{"formula": "CoAg", "sg": "No. 187", "case": "uniaxial strain ∥ [11-20]: -3%", "xc": "r2SCAN", "total magnetic moment per atom [Bohr magnetons per atom]": 0.91}
{"formula": "ordered CaCd0.5Zn0.5S2", "sg": "No. 123", "xc": "PBE", "average volume per atom [Å³/atom]": 21.3}